Computed values

CuSiO₃ (Pmma), Se_Cu center, 1 out of 8 by PBEsol+DMFT (remark: not the ground state) → largest persistent d-electron local moment in the paramagnet 0.875 μ_B, maximum equal-time d-shell moment 0.944 μ_B
NaCdP (F-43m) by DFT (r2SCAN) → bulk modulus K 51 GPa
K2MoO2S2 (C2/c), (001) surface, 8.2 Å film by DFT-PBEsol → E_vac − E_VBM 5.9 eV
InGa4P2Sb3 (R3m), neutral Ga vacancy (site 1 of 4), 30-atom cell, from the pure elements by DFT (r2SCAN) → formation enthalpy 2.3 eV
MoSiGe (P3₂12) by DFT-PBEsol → enthalpy of formation -0.4 eV atom⁻¹
HfZrCTe (P3̄m1), Te_Hf[0] center, 32 atoms/cell by DFT (r2SCAN) → average displacement of first-nearest-neighbor atoms away from the defect site 0.211 Å, maximum displacement of a host atom from its unrelaxed position 0.223 Å
BaRh₂GaAs (I4mm), Bi_As center, 1 out of 5 by hybrid DFT (HSE06) → N(E) within ~0.4 eV of E_F 0.252 states/eV per atom
BiTeS (C2/m), (110) surface, 4.1 Å film by DFT-PBEsol → theoretical electronic band gap 0.0 eV
NbVSi(001) surface (Pnma), slab thickness = 15.7 Å by N12 (remark: doubtful: it includes the strain energy of another functional's geometry) → specific surface energy 3.2 J m⁻²
ordered In₀.₅Ga₀.₅F₃ (R3̄), Cd_In center, 1 out of 4 by DFT (LDA) → total spin magnetic moment of the cell 1 μ_B, largest local magnetic moment (spin contribution) 0.169 μ_B
kullerudite (NiSe₂), (001)-oriented surface, slab thickness = 9.1 Å by vdW-DF-cx → theoretical electronic band gap 0.0 eV
Tl₂Fe₃S₄ (C2/m), V_Tl[0] center, 36-site supercell, all Δμ = 0 relative to the elemental phases by hybrid DFT (HSE06) (remark: doubtful: it includes the strain energy of another functional's geometry) → formation enthalpy -21.9 eV
D022 NbAl₃(100) surface, slab thickness = 3.8 Å by rev-vdW-DF2 → N(E) within ~0.2 eV of E_F 0.968 states/eV per atom
HfIrSb (P-42m) by DFT (r2SCAN) → N(E) within ~0.4 eV of E_F 0.245 states/eV per atom, modulus of rigidity (Hill average) 69.34 GPa, Young's modulus E in the Hill approximation 181.1 GPa, c11 258.3 GPa, c12 106.1 GPa, c13 106.0 GPa
RbMoBr₆ (R3̄m) by DFT (r2SCAN) → a-axis lattice constant 10.10 Å, c-axis length 9.054 Å, calculated density 4.112 g cm⁻³, mean nearest-neighbour distance 2.650 Å, average distance from Mo to its 6 nearest neighbors 2.501 Å
B₄N₃P (Amm2), P_B[0] center (next to 2 N), 64-site supercell, all Δμ = 0 relative to the elemental phases by r²SCAN+rVV10 → formation enthalpy 6.4 eV
RbFeS₂(001) surface (C2/c), slab thickness = 7.2 Å by DFT-PBEsol → E_vac − E_VBM 4.4 eV
AgP₂VS₆, Sb_P center in a sheet, 1 out of 4 by N12-SX (remark: not the ground state) → theoretical largest E_g near the Fermi energy 1.906 eV, theoretical occupied-unoccupied gap 1.906 eV, total spin magnetic moment of the cell 4 μ_B, largest local magnetic moment (spin contribution) 1.800 μ_B
Fe₅Ir(010) surface (Cmmm), slab thickness = 4.3 Å by hybrid DFT (HSE06) → workfunction 3.3 eV
Hf₃Ti₃Ge₂Si(101̄0) surface (P6̄2m), slab thickness = 6.0 Å by optB88-vdW → workfunction 4.0 eV
CoPtGe4 (R-3m), Ni substituting for Pt, 1 in 4 by r²SCAN-L (remark: doubtful: it includes the strain energy of another functional's geometry) → energy of substitution 0.5 eV
Y₂Cr₂CSi₂(100) surface (C2/m), slab thickness = 4.3 Å by DFT-PBEsol → specific surface energy 2.6 J m⁻²
Nb₅S₂(110) surface (I4/mmm), slab thickness = 9.5 Å by SCAN+rVV10 → workfunction 4.2 eV
InSb, (110) film, about 8 Å thick, with N for the outermost Sb by HISS (remark: doubtful: this k-mesh is coarse for a metal) → workfunction 4.4 eV
V₉MoW (Cm) by PET-OMat-S (machine-learned potential) → polycrystalline transverse sound velocity 1.785 km s⁻¹, Debye temperature from elastic constants 251.5 K
ZrScIr₃In₂ (Pm) by DFT (r2SCAN) → enthalpy of formation -0.7 eV atom⁻¹
Mn₃Ga₄(101̄1) surface (R3̄m), slab thickness = 3.5 Å by DFT-PBEsol → workfunction 4.1 eV
Co3Si (P63/mmc), Ti substituting for Co, 1 in 18 by DFT (r2SCAN) → N(E) within ~0.4 eV of E_F 1.009 states/eV per atom
corundum-type V2O3 (R-3c), Pt substituting for V, 1 in 16 by hybrid DFT (HSE06) → energy of substitution 8.0 eV
KLaSiSe₄ (P2₁), Ga_Si center, 1 out of 4 by DFT (r2SCAN) → energy of substitution 1.0 eV
Pd₂BiO₄ (P1̄), Pb_Bi center, 1 out of 4 by DFT-PBEsol → N(E) within ~0.4 eV of E_F 0.174 states/eV per atom
BaLaPd2Sb2 (P-3m1) by optB88-vdW (remark: doubtful) → N(E) within ~0.4 eV of E_F 0.458 states/eV per atom